cubic barium zirconate, uniaxial [001] strain of +1%
functional: PET-MAD-S 1.6+D3(BJ) (machine-learned potential)
strain-induced change in total energy: 1.312 meV atom⁻¹
tension-positive uniaxial stress: 2.802 GPa